Simulation summary

At the PBEsol level, In$_3$NPAs (Cm, no. 8) shows a highest phonon frequency at q = 0 for the cell used in the calculation of 502.8 cm^-1.
According to HSE06, Ag$_4$Zn$_2$SnGeS$_8$ (P1, no. 1) has a highest phonon frequency at q = 0 for the cell used in the calculation of 383.9 cm^-1 and a ΔE$_{mix}$ vs. Pc Ag$_2$ZnSnS$_4$ and Pc Ag$_2$ZnGeS$_4$ of 2.263 meV atom⁻¹.